First-principles data

Within r²SCAN+rVV10 with HSE06 band edges, the point defect Al$_\text{Si}$ in ordered SiSe$_{1.5}$S$_{0.5}$ [Cm] (in the growth that favours it most) (remark: further charges may be stable) is found to have a ΔH$_{f}$ (E$_{F}$ = E$_{VBM}$ + E$_{g}$/2) of 0.28 eV.